Computed values

Task: estimate the hybrid DFT (HSE06) result for MnCo2Ga3 [P4/mmm, no. 123] (remark: doubtful: the cell isn't fully relaxed).
Answer: average DOS within approximately ±0.4 eV of the Fermi level 0.341 states/eV per atom, spin polarization near the Fermi level -41.29 % and largest atomic spin magnetic moment 4.149 Bohr magnetons